Cs3BrI2 (space group P4/mmm) (+1% biaxial strain in the (001) plane) was studied in MACE-MPA-0 (machine-learned potential), where its lowest optical phonon frequency at Γ (imaginary shown as negative) equals 18.13 cm⁻¹.

Sc5AlN6 (space group C2/m, #12) was studied in PET-MAD-S 1.6 (machine-learned potential), where its lowest optical phonon frequency at Γ (imaginary shown as negative) equals 183.5 cm⁻¹.

TiSiN2O (space group Cc, #9) (constrained to the GeSiN2O lattice) was studied in DFT-PBE, where its lowest optical phonon frequency at Γ (imaginary shown as negative) equals 162.9 cm⁻¹, its ⟨ε∞⟩ equals 4.909 and its directionally averaged long-wavelength refractive index equals 2.216.

Within DFT-PBEsol, InGaAl2N4 (space group Pmm2) is found to have a lowest optical phonon frequency at Γ (imaginary shown as negative) of 118.8 cm⁻¹ and a ⟨ε∞⟩ of 5.724.